First-principles data

HSE06 hybrid DFT predicts that Ga4BiAs3 (space group P-43m) has a theoretical smallest direct band-gap energy Eg,dir of 0.32 eV and a theoretical SOC-corrected band gap of 0.00 eV.
r2SCAN meta-GGA gives VFeRuGe (space group #216) a small-sphere absorption in water over the 400–700 nm range of 9.3 μm²/μm³ and a small-sphere absorption in water over the 700–1350 nm range of 3.5 μm²/μm³.
r2SCAN+U gives FePaTcO6 (space group #163) a mean atomic volume of 12 Å³ per atom.
r2SCAN+U+rVV10 predicts that Cu2Mg2(PO4)2(OH)2·5H2O (space group C2/c) has a n(O 2p) per atom summed over filled states of 5.1 and a barycentre of the filled part of the O 2p band referenced to the valence band edge Ev of -3.19 eV.
r2SCAN+rVV10 gives Ba2TeCl2 (space group #164) a basal-plane hole effective mass of 1.5 m_e and a mh* (∥ c) of 34 m_e.
r2SCAN meta-GGA predicts that YNi3B2 (space group #191) has a perceptual lightness L* of 77, an a* value of 0.00, a CIELAB yellow-blue coordinate b* of 16 and a C* value in CIELAB color space of 16.
r2SCAN meta-GGA gives Hf5Ti5Ge6 (space group #38) a mean atomic volume of 17 Å³ per atom.
r2SCAN meta-GGA gives Ni3Rh3Pt (space group R-3) an enthalpy of formation of 0.0 eV/atom.
r2SCAN meta-GGA predicts that HfCo (space group #71) has a largest sphere-integrated spin magnetisation of 1.11 μ_B.
r2SCAN shifted to the HSE06 gap predicts that KTlTeO3 (space group #147) has a long-wavelength index of refraction of 1.96, an optical dielectric constant of 3.85, a RI at 589 nm of 2.03, a long-wavelength birefringence of 0.028, a birefringence (λ = 589 nm) of 0.022 and a constringence of 20.
r2SCAN+rVV10 shifted to the HSE06 gap predicts that C17H17N3 (space group P-1) has a refractive index at 589 nm at 38° to the c axis of 1.70, a refractive index at 589 nm in a direction 27° from the a axis of 1.81 and a refractive index at 589 nm for light polarized at 53° to b of 1.98.
r2SCAN+rVV10 gives PtBi2Te (space group #62) a DOS(EF) (with SOC) of 0.30 per eV per atom.